Calculated properties

At the HSE06 level, SnInAg₁₀ (No. 12) (biaxially strained by +3% in the (001) plane) (remark: doubtful) shows an elastic strain energy of 4.558 meV per atom.
At the PBEsol level, Ca₂SrBaGe₂ (No. 31) shows a frequency of the lowest Γ-point optical mode (negative values denote imaginary frequencies) of 55.79 cm⁻¹.